{"compound": "low-cristobalite SiO₂(101) carrying 4.9 single silanol (≡Si–OH) sites per nm²", "system": "etch step (*O)SiF3 + HF(g) → *OH + SiF4(g) (HF breaking the last Si-O back bond), simulation cell of 1.63 nm²", "method": "HSE06-D3(BJ)//r2SCAN+rVV10 with a CCSD(T) cluster correction", "remark": "r2SCAN+rVV10 missed its lab check on barriers", "activation barrier (from the adsorbed state) [eV]": 1.39, "transition-state energy (relative to the separated reactants) [eV]": 0.84, "reverse barrier (from the adsorbed products) [eV]": 1.12}
{"compound": "OH-passivated Si(111) with one OH per outermost Si atom", "system": "etch step (*Si)3Si(OH) + HCl(g) → (*Si)3SiCl + H2O(g) (HCl replacing OH), simulation cell of 1.15 nm²", "method": "HSE06-D3(BJ)//r2SCAN+rVV10 with a ωB97M-V cluster correction", "remark": "r2SCAN+rVV10 missed its lab check on barriers; a higher saddle may lie on the way; a lower path may exist; the saddle covers only a later part of the step", "activation barrier (from the start of the path) [eV]": 0.55, "transition-state energy (relative to the separated reactants) [eV]": 0.12}